DFT results

crystal; space group; case; method; remark; result; measured
monoclinic PdNi2CoGe2Si2; #6; -; RPBE; -; density of states N(E) averaged over approximately E_F ± 0.4 eV 0.341 states/eV per atom; -
magnesium telluride; -; (110) slab, ~12 Å thick, outermost Te replaced by S; HSE06@PBE; -; CBM depth below vacuum 3.47 eV; -
tetragonal TiHfSr2O6; #99; -; DFT-PBEsol; -; ΔE_f -3.37 eV per atom; -
tetragonal Zr3HfO8; #121; neutral zirconium self-interstitial, periodic cell with 24 atoms; revTPSS; -; "calculated widest DOS gap near the Fermi level E_F 2.395 eV; calculated HOMO-LUMO gap 0.654 eV"; -
trigonal CoTiSi; #157; -; DFT-r2SCAN; -; density of states N(E) averaged over approximately E_F ± 0.4 eV 0.625 states/eV per atom; -
InBi2SbTe6; -; neutral missing tellurium atom (next to 3 Bi, 1 In and 2 Sb) in a sheet, relative to the pure elements, supercell of 20 atoms; DFT-PBEsol; -; formation energy E_f 1.59 eV; -
3C-silicon carbide (110) surface; -; 10.8-Å-thick slab passivated with hydrogen; DFT-PBE; -; surface formation energy with respect to the bulk and H2 molecules -0.093 J m⁻²; -
trigonal lithium aluminum disulfide; #156; neutral lithium self-interstitial, relative to the pure elements, supercell of 36 atoms; MACE-MPA-0 (machine-learned potential); -; formation energy E_f -1.02 eV; -
CoNiGeSi; P21; -; PET-OMat-S (machine-learned potential); without LO-TO splitting; highest Γ-point phonon frequency 369 cm-1; -
monoclinic Ti2FeS2Se2 (010) surface; #12; 8.4 Å thick; DFT-PBE; doubtful; DOS at the Fermi level 0.734 states/eV per atom; -
Ni2GeSi; Pmc21; Co substituting for Si, 25% Co; optB86b-vdW; -; "density of states N(E) averaged over approximately E_F ± 0.4 eV 0.516 states/eV per atom; spin polarisation of the electronic states near the Fermi level -34.25 %; total spin moment m_s of the cell 2.137 μB; largest single-site spin moment (m_max) 1.724 μB"; -
orthorhombic cadmium orthostannate (010) surface; -; 10.0 Å thick; HSE06@PBE; -; CBM depth below vacuum 5.15 eV; -
rhombohedral Cs2ClBr; #166; -; DFT-PBE; -; average volume per atom 47.3 Å^3/atom; -
ScPdZnAl; F-43m; (110) surface, 6.8 Å film; DFT-PBE; -; workfunction 3.98 eV; -
cubic Ru3Sb; #221; -; DFT-PBEsol; doubtful; average v_F 2.331 10⁵ m/s; -
TiGeSi; -; (010) film, about 8 Å thick (on the ordered crystal's own axes), with C for the outermost Ge; PW91; -; density of states N(E) averaged over approximately E_F ± 0.2 eV 0.495 states/eV per atom; -
monoclinic PdNiGeSi; #6; -; DFT-PBEsol; -; ΔE_f -0.47 eV per atom; -
monoclinic Ca5Sr; #12; -; DFT-r2SCAN; -; density of states N(E) averaged over approximately E_F ± 0.2 eV 1.156 states/eV per atom; -
tetragonal AlLiSi (001) surface; #129; 13.2 Å thick; MACE-MPA-0 (machine-learned potential); -; γ_surf 0.45 J m⁻²; -
monoclinic W4S5SeTe2; #8; tantalum incorporated on the tungsten sublattice (site 2 of 4), 25% Ta doping; rev-vdW-DF2; -; "calculated widest DOS gap near the Fermi level E_F 0.276 eV; calculated HOMO-LUMO gap 0.000 eV"; -
orthorhombic Ti2WHfO8; #35; neutral missing oxygen atom (site 3 of 4), periodic cell with 24 atoms; DFT-PBEsol; -; "mean outward displacement of first-shell atoms from the defect site -0.223 Å; largest displacement magnitude among host-lattice atoms 0.310 Å"; -
orthorhombic RuWNb2N3 (100) surface; #44; 4.2 Å thick; DFT-PBEsol; -; density of states N(E) averaged over approximately E_F ± 0.2 eV 0.708 states/eV per atom; -
rutile titania (100) surface; #136; 9.2 Å thick; DFT (LDA); -; CBM depth below vacuum 5.65 eV; TiO2 (rutile, P42/mnm): electron affinity 4 eV
cubic PbCoNb (110) surface; #216; 4.2 Å thick; MACE-MPA-0 (machine-learned potential); -; γ_surf 1.24 J m⁻²; -
hexagonal Zn4KAsO3; #187; -; DFT-PBE; -; average volume per atom 17.1 Å^3/atom; -
NbW2S4Se2; Cm; -; PBE+D3(BJ); -; "cell parameter a 12.16 Å; unit-cell parameter b 3.254 Å; lattice constant c 9.667 Å; density ρ 7.492 g/cc; average distance from each atom to its closest neighbor 2.441 Å; conventional unit-cell parameter β 120.1 °"; -
trigonal Y2LaN3; #164; carbon incorporated on the nitrogen sublattice (next to 3 La and 3 Y), 1 of 12 replaced; WC; doubtful: it includes the strain energy of another functional's geometry; substitution energy E_sub 4.50 eV; -
fluorite-type cobalt disilicide; -; tin incorporated on the silicon sublattice, 1 of 16 replaced; SevenNet-0 (machine-learned potential); -; substitution energy E_sub 1.27 eV; -
monoclinic Cr2ZnO2Se2; #8; neutral missing chromium atom (site 3 of 3), relative to the pure elements, supercell of 28 atoms; DFT-PBEsol; -; formation energy E_f 1.52 eV; -
trigonal AlGa2P3; #156; tin incorporated on the gallium sublattice (site 1 of 2), 1 of 8 replaced; DFT-PBEsol; -; "cell parameter a 3.886 Å; lattice constant c 9.464 Å; mean dopant–neighbour distance over the 4 closest atoms 2.526 Å; ΔV/V (per-atom volumes) 2.005 %"; -
Ta7W; Im-3m; neutral W vacancy, 32-atom cell, Ta-rich; PET-OMAD-S (machine-learned potential); -; formation energy E_f 3.06 eV; -
GaAl3SbAs3; Amm2; -; PET-OMat-S (machine-learned potential); -; "Voigt–Reuss–Hill shear modulus 35.26 GPa; Hill-averaged Young's modulus 88.05 GPa; highest Gamma-point phonon wavenumber of the calculated cell 357.1 cm-1; E_mix (ref. GaAl3As4 and GaAl3Sb4, both Amm2) 35.55 meV/atom; ν (Hill average) 0.248; Vickers hardness (empirical model) 5.325 GPa"; -